Simulation summary

PBEsol gives the (11-20) surface of K6O2Se [No. 162] (10.3 Å film) an electron affinity of 1.25 eV.

PBEsol gives a substitutional ruthenium impurity at the rhodium site in RhIr3Y2 [No. 166] (1 in 4) an energy of substitution of 0.67 eV.

PBEsol predicts that a substitutional lead impurity at the aluminum site in L21-AlNi2Ti (1 in 8) has a mean density of states in a window of roughly ±0.4 eV centred on E_F of 0.755 states/eV per atom.

HSE06 predicts that the (11-20) surface of Mg2SrF6 [No. 162] (10.5 Å film) has an ionization potential (IP) of 9.91 eV.

PBEsol gives the (001) surface of Ga12Mg [No. 204] (3.9 Å film) a vacuum work function of 4.25 eV.

r2SCAN predicts that Bi4ZnMgSr2 [No. 5] has a lattice constant a of 6.466 Å, a lattice constant b of 6.466 Å and a lattice parameter c of 12.30 Å.

HSE06 gives the (100) surface of SnGaBa2As [No. 11] (15.0 Å film) a computed E_g^dir of 0.616 eV.

HSE12 predicts that the (101) surface of Ag3Pt2 [No. 139] (5.5 Å film) (remark: doubtful) has a mean density of states in a window of roughly ±0.2 eV centred on E_F of 0.295 states/eV per atom.

LDA gives nickel metavanadate (NiV2O6) [No. 38] a largest local spin magnetic moment μ_spin of 1.520 μ_B.

r2SCAN predicts that a substitutional europium impurity at the lanthanum site in TaLaBa2O6 [No. 148] (1 in 4) (remark: doubtful: the cell isn't fully relaxed) has a net magnetic moment of the simulation cell (spin only) of 6 μ_B and a largest local spin magnetic moment μ_spin of 5.922 μ_B.

OFR2 gives neutral antisite arsenic on the gold sublattice in AuTi4C2As [No. 187] (32-atom cell, from the pure elements) (remark: doubtful: it includes the strain energy of another functional's geometry) a formation enthalpy of -0.70 eV.

MACE-MPA-0 (machine-learned potential) gives a substitutional molybdenum impurity at the scandium site (next to 5 As and 1 Te) in Sc4As3Te [No. 65] (1 in 16) an energy of substitution of 3.72 eV.